Relaxed structures from a DFT study of these cases:
- an N dangling bond (backed by two Ga and one Al) with Se in place of the N near the interface of Si3N4 on the polar faces of Al0.25Ga0.75N
- an N dangling bond (backed by two Ga and one Al) near the interface of Si3N4 on the polar faces of Al0.25Ga0.75N

They can include metastable forms and reference structures, such as a clean host or a free molecule. Learned potentials proposed many of the starting structures, and made any amorphous part.

A periodic cell (Al20Ga55H20N145SeSi50), relaxed in r2SCAN:
291
Lattice="11.4786 0 0 -0.4415 11.4701 0 -0.3003 -0.2072 23.7841" pbc="T T T"
H 7.22 10.319 0.021
Se 2.138 8.874 0.16
N 10.173 1.206 0.486
N -0.001 6.575 0.538
N 9.152 4.394 0.676
N 6.986 1.987 0.778
N 3.833 2.689 0.83
N 0.734 3.521 0.839
N 6.087 5.016 0.766
N 10.487 9.694 0.834
N 4.334 11.11 0.773
N 8.316 7.355 0.918
N 5.296 8.009 0.924
N 1.607 0.479 0.972
N 3.119 5.725 0.968
N 7.436 10.421 1.004
Ga 8.728 2.5 1.242
Ga 10.141 7.846 1.333
Al 9.198 10.985 1.317
Ga 6.533 0.297 1.429
Ga 3.355 0.883 1.436
Al 0.364 1.712 1.375
Ga 5.679 3.184 1.395
Ga 10.917 4.849 1.399
Ga 7.826 5.564 1.444
Ga 1.759 6.901 1.379
Al 0.719 10.286 1.427
Ga 2.575 4.033 1.474
Al 4.766 6.247 1.458
Ga 7.019 8.62 1.549
Ga 4.015 9.35 1.494
N 9.205 10.938 3.236
N 0.331 1.758 3.289
N 8.773 2.512 3.256
N 10.948 4.837 3.313
N 10.094 7.836 3.294
N 0.836 10.078 3.311
N 6.516 0.205 3.377
N 3.479 0.944 3.385
N 5.648 3.314 3.357
N 2.56 4.034 3.418
N 7.814 5.541 3.368
N 4.817 6.318 3.378
N 1.724 7.091 3.357
N 3.896 9.314 3.407
N 6.945 8.607 3.456
Ga 1.669 0.452 3.92
Ga 6.984 2.011 3.937
Al 3.037 5.809 3.923
Ga 10.522 9.644 3.932
Ga 10.074 1.239 3.953
Ga 3.894 2.74 3.996
Ga 0.786 3.514 3.98
Ga 9.187 4.279 3.957
Al 6.078 5.046 3.977
Ga -0.049 6.599 3.992
Ga 8.324 7.333 3.981
Al 5.213 8.065 4.014
Al 2.124 8.848 3.959
Ga 7.439 10.43 3.976
Ga 4.333 11.142 4.037
N 2.987 5.834 5.846
N 1.681 0.453 5.89
N 10.082 1.22 5.902
N 6.975 1.951 5.906
N 3.885 2.741 5.935
N 0.762 3.537 5.93
N 9.241 4.292 5.905
N 6.096 5.033 5.86
N -0.041 6.55 5.94
N 8.325 7.351 5.915
N 5.181 8.121 5.89
N 2.153 8.844 5.871
N 10.523 9.645 5.88
N 7.409 10.448 5.925
N 4.357 11.12 5.985
Al 6.535 0.206 6.535
Ga 8.748 2.492 6.519
Ga 5.658 3.251 6.539
Ga 2.558 4.043 6.526
Al 10.97 4.795 6.528
Ga 7.862 5.549 6.501
Ga 4.763 6.311 6.517
Al 1.712 7.089 6.484
Ga 10.103 7.866 6.532
Ga 6.966 8.635 6.505
Al 3.879 9.356 6.517
Ga 0.822 10.135 6.541
Ga 9.198 10.908 6.547
Ga 3.441 0.955 6.566
Ga 0.371 1.729 6.562
N 6.525 0.207 8.436
N 10.981 4.783 8.42
N 7.816 5.545 8.434
N 1.717 7.089 8.374
N 6.934 8.617 8.447
N 3.91 9.32 8.406
N 3.411 0.992 8.525
N 0.407 1.691 8.53
N 8.746 2.494 8.459
N 5.62 3.276 8.494
N 2.601 3.998 8.485
N 4.817 6.307 8.474
N 10.097 7.903 8.472
N 0.837 10.182 8.515
N 9.201 10.905 8.495
Ga 9.189 4.304 9.032
Ga -0.047 6.595 9.025
Ga 8.305 7.351 9.014
Al 5.21 8.082 9.027
Ga 10.077 1.226 9.112
Ga 6.97 1.989 9.095
Al 3.888 2.747 9.105
Ga 0.831 3.508 9.134
Al 6.096 5.024 9.052
Ga 3.01 5.807 9.088
Ga 2.143 8.849 9.11
Ga 7.417 10.399 9.085
Ga 4.297 11.124 9.065
Al 1.707 0.443 9.168
Ga 10.55 9.685 9.189
N 6.118 4.992 10.944
N -0.026 6.633 10.946
N 8.334 7.372 10.921
N 5.2 8.079 10.912
N 3.892 2.755 11.002
N 9.184 4.304 10.952
N 2.955 5.833 11.034
N 7.42 10.403 11.045
N 4.252 11.04 11.004
N 1.676 0.443 11.091
N 10.059 1.286 11.054
N 7.029 1.972 11.064
N 0.808 3.485 11.132
N 2.17 8.797 11.076
N 10.549 9.746 11.206
Ga 10.957 4.858 11.525
Ga 6.454 0.159 11.588
Al 8.776 2.57 11.578
Ga 5.659 3.22 11.631
Ga 7.85 5.612 11.582
Ga 4.773 6.264 11.554
Ga 10.089 7.892 11.598
Ga 6.973 8.587 11.56
Al 3.918 9.259 11.605
Ga 3.464 0.958 11.712
Al 0.343 1.696 11.654
Al 1.66 7.062 11.673
Ga 2.595 4.048 11.781
Ga 9.121 11.016 11.757
Ga 0.934 10.107 11.866
H 0.22 1.496 13.231
H 3.698 1.112 13.287
N 6.084 0.004 13.419
N 8.934 2.936 13.383
N 10.784 5.193 13.449
N 4.997 6.103 13.45
N 6.97 8.274 13.445
N 8.065 5.762 13.496
N 1.385 7.144 13.543
N 9.983 7.81 13.49
N 4.049 8.686 13.551
N 5.567 3.135 13.724
N 2.944 4.269 13.653
N 9.014 -0.013 13.798
N 1.566 9.824 13.807
H 6.54 3.386 13.938
H -0.025 4.527 13.869
Si 9.138 4.558 13.932
H 4.252 9.62 13.947
Si 8.386 7.408 14.002
Si 5.48 7.611 14.039
Si -0.223 6.833 14.11
Si 4.546 4.65 14.209
H 0.435 2.642 14.287
Si 2.374 8.335 14.31
Si 5.601 1.338 14.449
H 9.314 10.962 14.351
Si 6.949 11.175 14.479
Si 8.833 1.712 14.562
N 0.542 3.38 14.996
N 7.255 1.376 15.141
Si 2.164 3.889 15.115
Si 0.888 10.599 15.1
N 1.519 0.801 15.37
N 10.662 10.643 15.524
N 9.192 4.31 15.599
N 3.365 2.731 15.701
N 8.457 7.849 15.708
N 4.653 0.459 15.768
N 10.087 1.827 15.765
N 5.681 7.646 15.75
N 6.579 10.167 15.78
N 4.7 4.832 15.939
N -0.394 6.781 15.86
Si 10.607 3.448 16.022
N 2.8 8.038 15.998
Si -0.106 0.802 16.131
Si 3.016 1.172 16.139
H 9.034 5.104 16.207
N 1.94 5.243 16.24
Si 7.028 8.581 16.289
Si 9.798 7.575 16.744
Si 4.363 7.92 16.743
N 1.277 10.016 16.739
Si 4.534 3.34 16.833
Si 5.263 10.857 16.774
H 6.427 2.07 16.91
Si 3.432 5.386 17.049
Si 0.487 5.739 16.995
Si -0.373 10.191 17.143
Si 2.5 9.156 17.44
N 4.237 9.568 17.378
N 11.064 4.198 17.462
N 5.702 2.369 17.569
H 6.805 6.035 17.68
N 2.588 1.347 17.785
N 10.293 8.909 17.785
N -0.151 0.307 17.856
N 9.392 6.424 17.936
N 4.044 6.694 17.945
N 6.862 0.118 18.017
N 3.487 3.995 18.049
N 7.08 8.761 18.001
H 2.029 0.611 18.19
N 0.594 6.731 18.425
H 8.746 2.125 18.486
Si 7.92 5.982 18.639
Si 7.372 10.354 18.725
Si 2.663 2.726 18.793
Si 10.052 3.877 18.902
Si 5.928 1.28 18.994
N 9.635 2.196 18.976
N 8.345 4.42 19.19
Si 10.561 6.505 19.225
N 2.091 8.836 19.169
Si 10.358 0.677 19.273
N 8.975 10.665 19.358
Si 10.102 9.289 19.487
Si 6.494 8.117 19.563
Si 4.266 6.274 19.669
N 4.992 -0.043 19.784
N 1.281 3.022 19.814
Si 1.593 7.251 19.77
N 10.917 4.967 19.928
N 3.787 2.3 19.993
N 5.413 4.898 20.017
N 2.557 5.849 20.117
N 7.482 6.847 20.093
N 4.887 7.923 20.112
N 6.391 2.477 20.223
N 9.871 7.768 20.156
N 6.641 9.748 20.165
N 2.126 0.318 20.346
Si 7.096 4.047 20.287
N -0.032 9.874 20.443
Si 1.713 10.062 20.405
Si 1.115 4.646 20.462
Si 3.766 0.72 20.641
Si 4.882 3.362 20.609
Si 4.789 9.751 20.628
Si 1.119 1.593 20.902
N 10.979 0.929 20.998
H -0.392 10.68 20.969
N 0.656 7.322 21.348
Si 8.677 7.363 21.313
H 0.144 8.204 21.331
N 3.163 9.928 21.455
Si 7.258 10.082 21.769
N 8.365 0.271 22.018
N 7.335 4.315 22.03
N 0.767 4.818 22.179
N 9.528 6.018 22.205
N 8.192 8.729 22.178
N 4.062 0.937 22.322
N 4.502 3.641 22.269
N 5.531 10.144 22.25
H 7.56 0.812 22.357
Si 9.799 1.252 22.37
N 1.659 2.289 22.393
N 10.099 3.03 22.379
H 5.462 6.136 22.397
Si -0.184 6.221 22.479
Si 8.942 4.395 22.684
Si 5.756 4.744 22.795
Si 4.056 10.83 22.796
Si 3.416 2.406 22.89
Si 0.363 3.341 22.897
H 10.157 9.461 23.593
H 7.953 7.312 23.692
H 5.007 7.863 23.687

A periodic cell (Al20Ga55H20N145SeSi50, charge -2), relaxed in r2SCAN:
291
Lattice="11.4786 0 0 -0.4415 11.4701 0 -0.3003 -0.2072 23.7841" pbc="T T T"
H 7.179 10.251 0.025
Se 1.992 8.762 0.135
N 10.1 1.198 0.497
N 9.051 4.327 0.716
N 4.249 11.071 0.745
N 6.888 1.952 0.816
N 3.733 2.677 0.815
N 0.659 3.497 0.827
N 5.989 4.997 0.816
N 5.2 7.987 0.943
N 10.393 9.657 0.903
N 1.534 0.44 0.954
N -0.236 6.475 0.96
N 8.215 7.331 0.992
N 7.362 10.393 1.011
N 3.016 5.716 1.107
Ga 8.639 2.457 1.238
Al 0.299 1.693 1.341
Al 9.127 10.97 1.315
Ga 6.444 0.249 1.413
Ga 3.285 0.858 1.398
Ga 5.582 3.158 1.398
Al 0.639 10.241 1.413
Ga 2.47 3.999 1.492
Ga 10.794 4.722 1.519
Ga 7.749 5.523 1.474
Al 4.682 6.23 1.498
Ga 1.605 6.853 1.468
Ga 10.008 7.848 1.51
Ga 3.877 9.311 1.464
Ga 6.918 8.6 1.563
N 0.275 1.725 3.281
N 8.701 2.477 3.276
N 0.775 10.05 3.315
N 9.139 10.919 3.252
N 6.448 0.169 3.376
N 3.42 0.916 3.367
N 5.579 3.287 3.372
N 2.489 3.991 3.449
N 10.87 4.755 3.433
N 7.751 5.51 3.41
N 4.762 6.299 3.416
N 1.647 7.068 3.439
N 9.997 7.83 3.438
N 3.825 9.287 3.408
N 6.871 8.588 3.478
Ga 1.614 0.423 3.9
Ga 10.017 1.217 3.949
Ga 6.917 1.976 3.926
Al 2.975 5.778 3.917
Ga 3.831 2.706 3.997
Ga 0.728 3.461 4.021
Ga 9.104 4.233 4.006
Al 6.016 5.018 3.993
Ga -0.13 6.552 4.027
Ga 8.23 7.306 4.029
Al 5.143 8.05 4.023
Al 2.062 8.826 3.976
Ga 10.462 9.641 3.965
Ga 7.377 10.408 3.978
Ga 4.269 11.109 4.024
N 1.643 0.432 5.885
N 10.044 1.201 5.908
N 6.933 1.925 5.909
N 3.847 2.713 5.942
N 6.052 5.008 5.878
N 2.948 5.804 5.857
N 5.135 8.103 5.904
N 2.112 8.828 5.889
N 10.484 9.635 5.911
N 7.368 10.428 5.934
N 0.726 3.504 5.969
N 9.185 4.266 5.951
N -0.09 6.523 5.98
N 8.266 7.328 5.959
N 4.317 11.098 5.982
Al 6.495 0.185 6.533
Ga 8.705 2.463 6.528
Ga 5.621 3.225 6.54
Ga 2.525 4.017 6.532
Al 10.928 4.766 6.542
Ga 7.812 5.524 6.526
Ga 4.721 6.289 6.519
Al 1.673 7.064 6.479
Ga 10.058 7.848 6.538
Ga 6.918 8.621 6.519
Al 3.84 9.338 6.521
Ga 0.787 10.119 6.546
Ga 3.403 0.928 6.559
Ga 0.335 1.699 6.57
Ga 9.157 10.895 6.553
N 6.508 0.193 8.437
N 10.963 4.762 8.434
N 1.703 7.072 8.37
N 3.898 9.305 8.409
N 3.395 0.971 8.519
N 0.39 1.67 8.535
N 8.729 2.476 8.465
N 5.607 3.26 8.496
N 2.59 3.979 8.491
N 7.793 5.528 8.455
N 4.805 6.292 8.478
N 10.074 7.889 8.479
N 6.917 8.606 8.459
N 0.821 10.166 8.514
N 9.181 10.895 8.499
Ga 9.169 4.287 9.038
Ga -0.063 6.581 9.015
Ga 8.285 7.334 9.021
Al 5.199 8.066 9.031
Ga 10.06 1.213 9.117
Ga 6.957 1.975 9.098
Al 3.879 2.725 9.097
Ga 0.82 3.489 9.134
Al 6.079 5.008 9.066
Ga 3 5.794 9.082
Ga 2.131 8.832 9.099
Ga 7.403 10.387 9.09
Ga 4.285 11.109 9.066
Al 1.694 0.426 9.161
Ga 10.534 9.673 9.184
N -0.019 6.629 10.931
N 8.334 7.353 10.924
N 5.216 8.068 10.912
N 3.91 2.729 10.983
N 9.187 4.299 10.952
N 6.122 4.981 10.957
N 2.967 5.828 11.022
N 7.435 10.393 11.045
N 4.268 11.031 11.002
N 1.68 0.431 11.067
N 10.062 1.285 11.051
N 7.044 1.968 11.06
N 0.822 3.473 11.13
N 2.186 8.789 11.053
N 10.554 9.74 11.189
Ga 10.967 4.851 11.514
Ga 6.472 0.154 11.582
Al 0.352 1.681 11.641
Al 8.789 2.572 11.59
Ga 5.666 3.204 11.63
Ga 7.859 5.598 11.612
Ga 4.78 6.261 11.567
Ga 10.09 7.886 11.583
Ga 6.99 8.579 11.568
Al 3.934 9.252 11.592
Ga 3.464 0.941 11.71
Al 1.671 7.058 11.651
Ga 2.627 4.034 11.752
Ga 0.945 10.097 11.841
Ga 9.138 11.013 11.765
H 0.23 1.443 13.207
H 3.646 1.077 13.267
N 6.167 0.039 13.413
N 8.977 2.958 13.39
N 10.814 5.211 13.416
N 8.098 5.754 13.526
N 5.047 6.123 13.456
N 1.413 7.164 13.508
N 10 7.827 13.466
N 7.02 8.28 13.453
N 4.094 8.705 13.522
N 3.065 4.246 13.584
N 5.656 3.135 13.715
N 1.595 9.84 13.743
N 9.092 -0.002 13.774
H 0.019 4.549 13.841
H 6.638 3.387 13.889
H 4.287 9.637 13.927
Si 9.199 4.572 13.968
Si 8.428 7.404 14.03
Si 5.528 7.631 14.046
Si -0.2 6.852 14.071
H 0.516 2.649 14.188
Si 4.637 4.651 14.208
Si 2.41 8.358 14.271
H 9.396 10.977 14.34
Si 5.723 1.366 14.463
Si 7.038 11.183 14.464
Si 8.925 1.729 14.565
N 0.627 3.409 14.868
Si 2.252 3.895 15.025
Si 0.902 10.621 15.027
N 7.356 1.381 15.15
N 1.572 0.815 15.318
N 10.686 10.651 15.473
N 3.423 2.73 15.648
N 9.335 4.321 15.63
N 4.752 0.488 15.716
N 10.203 1.847 15.722
N 8.517 7.803 15.74
N -0.364 6.764 15.788
N 5.739 7.666 15.751
N 6.69 10.18 15.768
N 4.792 4.818 15.943
N 2.868 8.12 15.941
Si 10.756 3.453 16.001
N 2.097 5.325 16.035
Si -0.042 0.79 16.118
Si 3.095 1.161 16.069
H 9.137 5.048 16.308
Si 7.107 8.582 16.306
N 1.294 10.031 16.626
Si 4.409 7.954 16.72
Si 5.373 10.904 16.742
Si 4.55 3.334 16.826
Si 0.647 5.766 16.826
Si 9.859 7.488 16.799
H 6.497 2.16 16.973
Si 3.489 5.392 17.008
Si -0.347 10.164 17.1
N -0.032 4.189 17.346
Si 2.598 9.309 17.309
N 4.329 9.631 17.288
N 5.707 2.384 17.581
N 2.749 1.26 17.733
H 7.028 6.085 17.702
N -0.1 0.279 17.814
N 10.352 8.881 17.778
N 4.022 6.734 17.933
N 6.893 0.159 18.015
N 3.431 3.982 17.988
N 9.574 6.346 18.024
N 7.143 8.812 17.998
H 2.116 0.562 18.102
N 0.797 6.748 18.177
Si 2.601 2.677 18.708
Si 8.078 5.879 18.742
Si 7.419 10.403 18.719
N 9.945 2.349 18.878
Si 5.941 1.301 19.001
H 9.018 2.795 18.951
Si -0.304 3.589 18.953
N 2.231 9.013 18.992
Si 10.392 0.73 19.221
N 8.243 4.348 19.34
Si 10.841 6.566 19.299
Si 1.892 7.358 19.317
N 9.02 10.704 19.311
N 1.058 2.666 19.458
Si 10.124 9.276 19.493
Si 6.586 8.154 19.552
Si 4.38 6.34 19.704
N 4.964 0.017 19.773
N -0.203 4.991 19.934
N 3.583 2.397 20.061
N 5.366 4.933 20.061
N 7.502 6.866 20.112
N 4.963 7.989 20.059
N 6.662 9.816 20.147
N 2.75 6.028 20.165
N 9.843 7.777 20.167
N 6.234 2.492 20.254
Si 6.997 4.065 20.336
N 2.121 0.303 20.384
N 0.017 9.857 20.387
Si 1.739 10.065 20.354
Si 3.729 0.789 20.625
Si 4.758 3.418 20.609
N 0.731 7.233 20.593
Si 4.808 9.788 20.602
Si 1.068 1.588 20.842
Si 1.153 5.579 20.922
H -0.341 10.64 20.947
N 10.952 0.907 21.026
Si 8.666 7.391 21.346
H 0.339 7.852 21.298
N 3.171 9.881 21.43
Si 7.25 10.136 21.763
N 8.333 0.341 21.985
N 7.203 4.235 22.112
N 8.149 8.779 22.196
N 5.517 10.209 22.229
H 7.516 0.889 22.274
N 3.98 0.954 22.325
Si 9.786 1.286 22.343
N 1.59 2.486 22.265
N 4.4 3.684 22.286
N 9.316 6.003 22.337
N 10.059 3.083 22.375
N 0.645 5.167 22.502
H 5.402 6.136 22.462
Si 8.825 4.375 22.703
Si 5.678 4.73 22.837
Si 4.007 10.834 22.756
Si 3.32 2.443 22.858
Si 0.295 3.522 22.861
Si 10.925 6.558 22.947
H 4.925 7.813 23.705
H 10.081 9.297 23.668
H 7.929 7.251 23.759

A periodic cell (Al20Ga55H20N145SeSi50, charge +1, net moment 1 μB), relaxed in r2SCAN:
291
Lattice="11.4786 0 0 -0.4415 11.4701 0 -0.3003 -0.2072 23.7841" pbc="T T T"
H 7.233 10.32 0.024
Se 2.152 8.884 0.159
N 10.186 1.217 0.484
N 0.013 6.586 0.539
N 9.165 4.404 0.677
N 6.998 1.996 0.777
N 3.846 2.699 0.831
N 0.748 3.531 0.839
N 6.099 5.025 0.769
N 10.501 9.703 0.835
N 4.346 11.122 0.773
N 8.329 7.364 0.922
N 5.309 8.018 0.927
N 1.621 0.49 0.969
N 3.132 5.733 0.967
N 7.449 10.429 1.005
Ga 8.739 2.51 1.245
Ga 10.154 7.856 1.337
Al 9.211 10.993 1.319
Ga 6.547 0.306 1.431
Ga 3.366 0.893 1.441
Al 0.378 1.721 1.376
Ga 5.692 3.192 1.4
Ga 10.93 4.858 1.402
Ga 7.839 5.573 1.449
Ga 1.774 6.911 1.381
Al 0.732 10.296 1.427
Ga 2.588 4.044 1.478
Al 4.777 6.257 1.462
Ga 4.028 9.36 1.496
Ga 7.032 8.628 1.554
N 9.218 10.946 3.237
N 0.344 1.766 3.29
N 8.786 2.519 3.257
N 10.961 4.844 3.316
N 10.107 7.843 3.296
N 0.849 10.087 3.312
N 6.528 0.212 3.379
N 3.491 0.952 3.388
N 5.66 3.321 3.36
N 2.572 4.041 3.422
N 7.826 5.548 3.373
N 4.828 6.325 3.382
N 1.737 7.098 3.359
N 3.909 9.322 3.409
N 6.957 8.614 3.46
Ga 1.681 0.459 3.92
Ga 6.997 2.018 3.938
Al 3.049 5.817 3.925
Ga 10.536 9.651 3.931
Ga 10.087 1.246 3.952
Ga 3.906 2.748 3.998
Ga 0.798 3.521 3.982
Ga 9.2 4.287 3.958
Al 6.09 5.054 3.98
Ga -0.036 6.606 3.993
Ga 8.337 7.34 3.982
Al 5.225 8.072 4.015
Al 2.137 8.856 3.959
Ga 7.452 10.438 3.976
Ga 4.346 11.149 4.037
N 1.693 0.459 5.893
N 10.095 1.226 5.903
N 6.988 1.957 5.91
N 3.897 2.746 5.941
N 0.774 3.543 5.934
N 9.253 4.298 5.908
N 6.107 5.039 5.866
N 2.999 5.839 5.851
N -0.029 6.556 5.943
N 8.338 7.356 5.918
N 5.192 8.126 5.894
N 2.164 8.848 5.874
N 10.535 9.65 5.881
N 7.422 10.454 5.927
N 4.369 11.126 5.987
Al 6.547 0.21 6.532
Ga 8.761 2.498 6.517
Ga 5.671 3.256 6.538
Ga 2.57 4.048 6.525
Al 10.982 4.801 6.526
Ga 7.874 5.555 6.499
Ga 4.774 6.316 6.516
Al 1.724 7.094 6.484
Ga 10.115 7.872 6.529
Ga 6.978 8.641 6.502
Al 3.891 9.361 6.516
Ga 0.835 10.14 6.538
Ga 9.211 10.914 6.543
Ga 3.453 0.959 6.563
Ga 0.384 1.734 6.56
N 6.537 0.21 8.438
N 10.992 4.787 8.424
N 7.826 5.549 8.436
N 1.73 7.09 8.38
N 6.945 8.62 8.448
N 3.921 9.323 8.409
N 3.423 0.995 8.529
N 0.419 1.695 8.534
N 8.759 2.498 8.46
N 5.632 3.279 8.5
N 2.613 4.001 8.492
N 4.826 6.309 8.481
N 10.108 7.906 8.472
N 0.849 10.186 8.517
N 9.214 10.91 8.495
Ga 9.199 4.308 9.026
Al 6.108 5.028 9.048
Ga -0.037 6.6 9.021
Ga 8.316 7.356 9.008
Al 5.222 8.086 9.023
Ga 10.089 1.23 9.108
Ga 6.984 1.991 9.087
Al 3.9 2.747 9.097
Ga 0.84 3.511 9.125
Ga 3.021 5.809 9.085
Ga 2.154 8.853 9.105
Ga 7.431 10.402 9.076
Ga 4.31 11.127 9.059
Al 1.718 0.447 9.165
Ga 10.562 9.688 9.18
N 6.13 4.997 10.948
N -0.015 6.637 10.947
N 8.344 7.376 10.919
N 5.21 8.079 10.914
N 3.907 2.752 11.008
N 9.194 4.308 10.951
N 7.435 10.404 11.04
N 4.266 11.04 11.004
N 1.688 0.447 11.096
N 10.072 1.291 11.055
N 7.042 1.973 11.064
N 0.821 3.49 11.137
N 2.967 5.827 11.052
N 2.181 8.796 11.077
N 10.561 9.748 11.201
Ga 10.964 4.864 11.518
Ga 4.789 6.269 11.546
Ga 6.47 0.157 11.576
Al 8.79 2.574 11.573
Ga 5.679 3.223 11.61
Ga 7.866 5.618 11.575
Ga 10.098 7.897 11.591
Ga 6.986 8.592 11.552
Al 3.928 9.26 11.598
Ga 3.478 0.948 11.707
Al 0.352 1.7 11.653
Ga 2.61 4.036 11.742
Al 1.668 7.065 11.669
Ga 9.136 11.017 11.745
Ga 0.941 10.107 11.855
H 0.234 1.532 13.236
H 3.719 1.118 13.285
N 6.113 0 13.412
N 8.937 2.944 13.382
N 10.778 5.203 13.445
N 6.976 8.281 13.442
N 8.059 5.77 13.497
N 4.99 6.111 13.458
N 9.99 7.816 13.486
N 1.405 7.121 13.552
N 4.055 8.689 13.551
N 5.595 3.137 13.746
N 2.995 4.239 13.691
N 9.04 -0.011 13.793
N 1.564 9.811 13.806
H 6.578 3.377 13.93
H -0.035 4.535 13.86
Si 9.136 4.565 13.931
H 4.256 9.626 13.943
Si 8.393 7.416 14.002
Si 5.487 7.631 14.041
Si -0.223 6.838 14.11
Si 4.624 4.654 14.237
H 0.452 2.675 14.283
Si 2.384 8.335 14.315
H 9.343 10.966 14.344
Si 5.651 1.333 14.434
Si 6.979 11.167 14.471
Si 8.856 1.712 14.552
N 0.542 3.414 14.996
N 7.283 1.372 15.139
Si 0.897 10.602 15.096
Si 2.133 3.951 15.163
N 1.539 0.81 15.353
N 10.676 10.659 15.523
N 9.188 4.324 15.601
N 4.67 0.506 15.75
N 3.328 2.796 15.728
N 8.466 7.86 15.707
N 10.106 1.843 15.757
N 5.691 7.657 15.75
N 6.589 10.175 15.778
N -0.387 6.797 15.858
Si 10.602 3.468 16.028
N 4.739 4.848 15.956
N 2.812 8.046 16.003
Si -0.093 0.815 16.127
Si 3.035 1.18 16.108
H 9.029 5.122 16.203
N 1.955 5.29 16.256
Si 7.039 8.59 16.294
Si 9.805 7.592 16.747
Si 4.378 7.946 16.745
N 1.29 10.031 16.733
Si 5.284 10.881 16.772
H 6.455 2.085 16.911
Si 4.579 3.373 16.855
Si 0.483 5.77 17.007
Si 3.454 5.42 17.061
Si -0.36 10.206 17.144
Si 2.509 9.175 17.442
N 4.244 9.599 17.361
N 11.078 4.219 17.46
N 5.724 2.38 17.566
H 6.821 6.051 17.679
N 2.608 1.374 17.758
N 10.303 8.926 17.783
N -0.124 0.329 17.853
N 9.407 6.441 17.941
N 6.874 0.136 18.013
N 3.499 4.006 18.034
N 4.07 6.719 17.951
N 7.088 8.776 18.002
H 1.958 0.675 18.099
N 0.602 6.756 18.429
H 8.749 2.144 18.508
Si 7.933 5.998 18.642
Si 7.385 10.37 18.726
Si 2.679 2.734 18.799
Si 10.063 3.895 18.905
Si 5.941 1.291 19.006
N 9.654 2.214 18.965
N 8.359 4.435 19.189
Si 10.572 6.524 19.236
N 2.107 8.852 19.165
Si 10.374 0.696 19.275
N 8.99 10.686 19.347
Si 10.113 9.307 19.488
Si 6.511 8.135 19.57
Si 4.285 6.297 19.682
N 5.008 -0.032 19.781
N 1.302 3.037 19.81
Si 1.605 7.269 19.772
N 10.934 4.982 19.927
N 3.823 2.306 19.969
N 5.422 4.909 20.005
N 2.572 5.864 20.105
N 7.495 6.861 20.096
N 4.902 7.942 20.117
N 6.412 2.492 20.221
N 9.879 7.788 20.16
N 6.658 9.767 20.166
N 2.14 0.341 20.323
Si 7.116 4.061 20.292
N -0.017 9.892 20.436
Si 1.726 10.083 20.398
Si 1.128 4.661 20.466
Si 3.78 0.728 20.639
Si 4.901 3.373 20.613
Si 4.803 9.768 20.633
Si 1.132 1.606 20.902
N 10.993 0.945 20.993
H -0.378 10.695 20.968
N 0.668 7.334 21.343
Si 8.688 7.378 21.322
H 0.162 8.22 21.332
N 3.173 9.954 21.447
Si 7.27 10.1 21.774
N 8.377 0.288 22.015
N 7.347 4.331 22.03
N 0.782 4.831 22.179
N 9.542 6.031 22.204
N 8.201 8.745 22.18
N 5.54 10.161 22.249
N 4.073 0.954 22.317
N 4.513 3.654 22.266
H 7.574 0.829 22.36
Si 9.81 1.266 22.377
N 1.674 2.303 22.388
N 10.113 3.044 22.377
H 5.471 6.143 22.394
Si -0.171 6.233 22.486
Si 8.955 4.407 22.688
Si 5.767 4.755 22.803
Si 4.066 10.848 22.8
Si 3.428 2.419 22.895
Si 0.376 3.354 22.899
H 10.171 9.47 23.594
H 7.964 7.318 23.696
H 5.021 7.87 23.69
